DFT results

Compound  Method  Calculated band-gap energy [eV]
ilmenite-type zinc metagermanate  LDA  2.1